First-principles data

Al<sub>5</sub>InN<sub>6</sub> (R3), point defect Vac<sub>Al</sub> (q = 0) (site 2 of 3), 24-atom cell, from the pure elements by LDA (remark: doubtful: it includes the strain energy of another functional's geometry) → formation energy 9.88 eV
TiMo (Cmmm), neutral Mo vacancy, 32-atom cell, Mo-rich by LDA → formation energy 3.00 eV
rutile O<sub>2</sub>Ti, point defect H<sub>i</sub> (q = 0), 24-atom cell, Ti-rich by LDA (remark: doubtful: it includes the strain energy of another functional's geometry) → formation energy -0.17 eV
OSiZr (P4/nmm), point defect Vac<sub>Si</sub> (q = 0), 24-atom cell, from the pure elements by PBE (remark: doubtful: it includes the strain energy of another functional's geometry) → formation energy 0.90 eV
fluorite-type CoSi2 (Fm-3m), neutral H interstitial, 24-atom cell, Co-rich by PBEsol (remark: doubtful: it includes the strain energy of another functional's geometry) → formation energy 0.63 eV
Hf<sub>3</sub>N<sub>4</sub>Zr (I4/mmm), point defect Vac<sub>N</sub> (q = 0) (next to 4 Hf and 2 Zr), 32-atom cell, from the pure elements by PBE → formation energy 3.05 eV
CHfN<sub>3</sub>Zr<sub>3</sub> (Pmmm), point defect Vac<sub>Hf</sub> (q = 0), 32-atom cell, from the pure elements by r2SCAN → formation energy 3.00 eV
BaGaPtZn (R3m), point defect Ga<sub>Pt</sub> (q = 0), 32-atom cell, from the pure elements by PBE (remark: doubtful: it includes the strain energy of another functional's geometry) → formation energy 1.53 eV
AlAs<sub>3</sub>Ga<sub>3</sub>P (Amm2), point defect Vac<sub>Al</sub> (q = 0), 32-atom cell, from the pure elements by LDA (remark: doubtful: it includes the strain energy of another functional's geometry) → formation energy 3.95 eV
NaSSbSe (R3m), point defect Sb<sub>i</sub> (q = 0), 28-atom cell, from the pure elements by PET-OMat-S (machine-learned potential) → formation energy 2.43 eV
Al<sub>6</sub>As<sub>5</sub>Sb (P3m1), point defect Vac<sub>Al</sub> (q = 0) (site 4 of 6), 36-atom cell, from the pure elements by PBE → formation energy 3.23 eV
ThSi (P63/mmc), neutral Th vacancy, 32-atom cell, Si-rich by PBEsol → formation energy 4.79 eV
C<sub>4</sub>CdN<sub>4</sub>S<sub>4</sub>Zn (I-4), point defect Vac<sub>N</sub> (q = 0), 28-atom cell, from the pure elements by MACE-MPA-0 (machine-learned potential) (remark: doubtful: it relaxed to a cell whose proportions differ from the given one's by over 8%) → formation energy 2.16 eV
GeSi<sub>3</sub> (P3m1), point defect Si<sub>Ge</sub> (q = 0), 36-atom cell, Ge-rich by PET-OMat-S (machine-learned potential) → formation energy -0.09 eV
TiAl2 (I41/amd), neutral Ti-on-Al antisite (next to 8 Al and 4 Ti), 24-atom cell, Al-rich by LDA (remark: doubtful: it includes the strain energy of another functional's geometry) → formation energy 1.90 eV
HfSi<sub>8</sub>Ti<sub>2</sub>W (Pm), point defect Vac<sub>Ti</sub> (q = 0) (site 1 of 2), 24-atom cell, from the pure elements by LDA → formation energy 2.28 eV
Ga<sub>2</sub>In<sub>2</sub>S<sub>3</sub>Se (P3m1), point defect Vac<sub>In</sub> (q = 0) (next to 1 Ga and 3 S), 32-atom cell, from the pure elements by vdW-DF-cx (remark: doubtful: it includes the strain energy of another functional's geometry) → formation energy 2.47 eV
MgZnSn2O6 (R3), neutral H interstitial, 40-atom cell, from the pure elements by PBEsol → formation energy 1.06 eV
YRh3C (Pm-3m), neutral Y vacancy, 40-atom cell, from the pure elements by r2SCAN → formation energy 4.83 eV
Ga2AlN2As (P3m1), neutral As vacancy, 24-atom cell, from the pure elements by PBEsol → formation energy -0.87 eV
GaIn<sub>3</sub>P<sub>4</sub> (P-4m2), point defect Cu<sub>i</sub> (q = 0), under +1.6% of biaxial strain in the (001) plane (on the ordered crystal's own axes), 32-atom cell, from the pure elements by LDA (remark: doubtful: it includes the strain energy of another functional's geometry) → formation energy 1.14 eV
GeSi<sub>2</sub>Sn (R3m), point defect Vac<sub>Ge</sub> (q = 0), 28-atom cell, from the pure elements by PBE → formation energy 1.02 eV
Al<sub>2</sub>Mg (I4/mmm), point defect Al<sub>Mg</sub> (q = 0), 27-atom cell, Mg-rich by revTPSS (remark: doubtful: it includes the strain energy of another functional's geometry) → formation energy -0.10 eV
N<sub>3</sub>TaTiW (P3m1), point defect Vac<sub>N</sub> (q = 0) (next to 3 Ta and 3 W), 24-atom cell, from the pure elements by LDA (remark: doubtful: it includes the strain energy of another functional's geometry) → formation energy 4.45 eV
Ge<sub>2</sub>SSe (R3m), point defect H<sub>i</sub> (q = 0), 28-atom cell, from the pure elements by PET-OMat-S (machine-learned potential) → formation energy 0.95 eV
HfN<sub>4</sub>Nb<sub>2</sub>Ta (P3m1), point defect Vac<sub>Nb</sub> (q = 0) (site 2 of 2), 32-atom cell, from the pure elements by r²SCAN+rVV10 (remark: doubtful: it includes the strain energy of another functional's geometry) → formation energy 3.06 eV
Al<sub>2</sub>Ga<sub>3</sub>InP<sub>6</sub> (R3), point defect Ga<sub>P</sub> (q = 0) (site 3 of 4), 24-atom cell, from the pure elements by PBEsol → formation energy 2.57 eV
ClCu<sub>3</sub>S<sub>3</sub>Te (R3m), point defect Vac<sub>Cu</sub> (q = 0), 32-atom cell, from the pure elements by r2SCAN → formation energy 0.66 eV
calcite-type BGaO<sub>3</sub> (R-3c), point defect B<sub>Ga</sub> (q = 0), 40-atom cell, from the pure elements by PBEsol → formation energy 2.08 eV
Sn3SiO8 (Cmmm), neutral Sn vacancy (site 1 of 2), 24-atom cell, from the pure elements by PET-OMat-S (machine-learned potential) → formation energy 9.91 eV
Ga<sub>3</sub>InSb<sub>4</sub> (P-43m), point defect In<sub>i</sub> (q = 0), 32-atom cell, from the pure elements by PET-MAD-S 1.6 (machine-learned potential) → formation energy 1.64 eV
AlB2-type B<sub>2</sub>Ta, point defect O<sub>i</sub> (q = 0), 24-atom cell, B-rich by PBEsol (remark: doubtful) → formation energy 2.41 eV